First-principles data

Calculations on MgScAl6 (space group P4/mmm) (+1% biaxial strain in the (001) plane) with MS-B86bl yield a volume per atom of 17.9 Å^3/atom.

Calculations on Ti3Al7 (space group C2/m, monoclinic) (under biaxial strain of -3.6% in the (001) plane) with EAM (force field) yield a strain-induced change in total energy of 33.78 meV/atom and an average in-plane stress (tensile positive) of -9.327 GPa.

With LDA, we obtain for Hf4NbCrN6 (space group Amm2, orthorhombic) (remark: doubtful: it includes the strain energy of another functional's geometry) a formation enthalpy of -1.73 eV/atom.

With LDA, we obtain for Ga3PAs2 (space group I-4m2) a volume per atom of 21.5 Å^3/atom.

Calculations on PdNiSi (space group P4/nmm, tetragonal) with optB88-vdW (remark: doubtful: it includes the strain energy of another functional's geometry) yield a formation enthalpy of -0.58 eV/atom.

With r2SCAN, we obtain for KMoBr6 (space group R-3m, rhombohedral) a highest spin moment of any atom of 0.954 μ_B.

With r2SCAN-L, we obtain for LuAlSi2 (space group P-3m1, trigonal) (remark: doubtful: it includes the strain energy of another functional's geometry) a formation enthalpy of -0.35 eV/atom.

Calculations on CuH (space group P63mc) (+2.4% biaxial strain in the (0001) plane) with LDA yield an electron band mass of 0.15 m_0.

With PBEsol, we obtain for FeRh2Al3 (space group P4/mmm, tetragonal) a lowest zone-center optical phonon frequency (negative if imaginary) of 126.4 1/cm.

Calculations on vanadium(IV) fluoride (VF4) (space group P21/c, monoclinic) (AFM, alternating (001) planes) with LDA yield a highest spin moment of any atom of 0.859 μ_B.

With r2SCAN, we obtain for orthorhombic Ti3Sn (under 12 GPa) a distance from tin to the furthest atom in its first coordination sphere of 2.972 Å and a ΔV/V of -7.888 %.

With r2SCAN, we obtain for Cu2ZnGeTe4 (space group Ama2) (+0.75% uniaxial strain along [010]) a strain-induced change in total energy of 0.312 meV/atom and a tension-positive uniaxial stress of 0.501 GPa.

Calculations on Ba4Hf3SnO12 (space group P4/mmm, tetragonal) with SevenNet-l3i5 (machine-learned potential) yield a volume per atom of 14.8 Å^3/atom.

Calculations on MgBeSi2As4 (space group I-4) with mBEEF yield a formation enthalpy of -0.32 eV/atom.

Calculations on TaTiSi (space group P4/nmm, tetragonal) (at the lattice parameters of ZrTiSi) with LDA yield a mean density of states in a window of roughly ±0.2 eV centred on EF of 0.566 states/eV per atom.

With PET-OMAD-S (machine-learned potential), we obtain for Sc4Al3N7 (space group R3m, rhombohedral) (remark: without LO-TO splitting) a highest-frequency Γ mode without LO–TO splitting of 732 1/cm.

With r2SCAN+D3(BJ), we obtain for OsO4 (space group I-42m) (at 1 GPa) an electron band mass of 1.79 m_0.

With r2SCAN, we obtain for VNb2ZrSi4 (space group Pmmm) (at 12 GPa) a volume per atom of 14.6 Å^3/atom.

Calculations on ilmenite cadmium metastannate (space group R-3, rhombohedral) (-1% uniaxial deformation along [11-20]) with PET-OMAD-S+D3(BJ) (machine-learned potential) yield a volume per atom of 12.7 Å^3/atom.

Calculations on ordered In0.5Al1.5S0.5Te2.5 (space group Cm, monoclinic) (under 4.5 GPa) with LDA yield a calculated E_gap of 0.37 eV.

With DD-RSH-CAM, we obtain for Pb2GeCl6 (space group C2/m, monoclinic) (at the lattice parameters of Pb2GeBr6) a calculated smallest direct gap of 4.989 eV.

Calculations on Na2PtO3 (space group C2/m) with MACE-MPA-0 (machine-learned potential) yield an arithmetic mean of the Voigt and Reuss shear moduli of 48.15 GPa, a Hill Young's modulus EH of 122.0 GPa, a Poisson's ratio from the Hill-averaged bulk and shear moduli of 0.267, a longitudinal sound velocity vl (polycrystalline) of 4.734 km/s, a shear sound speed (polycrystalline) of 2.667 km/s and a Debye temperature (elastic) of 387.8 K.

Calculations on Zr3GeP (space group Cmcm) with r2SCAN yield an incompressibility of 125 GPa.

With TM, we obtain for HfPdAs (space group P-62m, hexagonal) a mean density of states in a window of roughly ±0.2 eV centred on EF of 0.626 states/eV per atom.